Calculated properties

clean W(110) vs. amorphous SiO<sub>2</sub> with 4.1 OH/nm², initial uptake of bis(cyclopentadienyl)cobalt with no inhibitor, precursor pressure at the surface 10 Pa by transition-state theory on rev-vdW-DF2//r2SCAN+rVV10 (no better than guessing on published processes) (remark: this method missed its lab check on sticking probabilities; first steps on ideal surfaces, not a film's selectivity; one patch of a glass that a learned potential made; the slab has a lower form; this approach missed its lab check on selectivity; uptake on W(110) may be too high) → log10(R_W(110)/R_SiO<sub>2</sub>) for uptake at 150 °C 11.5, log10(R_W(110)/R_SiO<sub>2</sub>) for uptake at 250 °C 9.1, log10(R_W(110)/R_SiO<sub>2</sub>) for uptake at 350 °C 7.5